Simulation summary

atomic F adsorbed on fluorinated bixbyite In2O3(111), with 10.1 F per nm², adsorbate surface density 0.56 × 10¹⁸ m⁻²
functional: r²SCAN+rVV10
remark: the gap nearly closes, so it's sensitive to the cell and method; one of several forms of this termination; a bond of the surface opens
shortest bond from adsorbate F to surface In: 2.07 Å

clean InAs(110) with adsorbed HF, non-dissociative adsorption, θ = 0.64 nm⁻²
functional: r²SCAN+rVV10
shortest bond from adsorbate F to surface In: 2.54 Å
largest change in F-H bond length on adsorption: 0.037 Å

HF adsorbed on bare In0.5Ga0.5As(110), coverage 0.69 per nm², intact
functional: r²SCAN+rVV10
remark: the alloy is an ordered stand-in
shortest bond from adsorbate F to surface In: 2.48 Å
largest change in F-H bond length on adsorption: 0.045 Å